DFT results

r2SCAN ΔSCF on r2SCAN+rVV10 geometries predicts that a C atom (bonded to 3 H and N; C-N 1.49 Å) of intact adsorbed Hf(NEtMe)4 on clean (0001) surface of β-Si3N4 (0.67 nm⁻² coverage) (remark: not checked against measurements; the surface is metastable, as it has a lower form; partly dissociated, with a bond stretched by over 18%) has a core-level C 1s binding-energy shift (relative to C bonded to 3 H and N in gaseous Hf(NEtMe)4, a mean over 4 such atoms) of -0.36 eV, an initial-state part of the C 1s shift (relative to C bonded to 3 H and N in gaseous Hf(NEtMe)4, a mean over 4 such atoms) of 0.71 eV and a final-state (screening) part of the C 1s shift (relative to C bonded to 3 H and N in gaseous Hf(NEtMe)4, a mean over 4 such atoms) of -1.07 eV.